Compound & Space group & System & Method & Remark & Change in work of separation per Ta solute atom vs. the undoped crystal, without surface relaxation [eV] & σ_max of the rigid traction–separation curve (estimated at the r²SCAN peak position) [GPa] & Relative change in peak traction compared with the pure crystal, estimated at the r2SCAN peak opening [%] \\
\hline
Cu & Fm-3m & cleavage through a sheet of Ta on Cu sites in the (111) plane, 4.52 Ta per nm² or 1 per 4 primitive cells of the plane, neutral cell, cut between atomic planes 2.06 Å apart & r2SCAN+rVV10 on r2SCAN geometries & not checked against measurements & 0.13 & 24.8 & 3.2 \\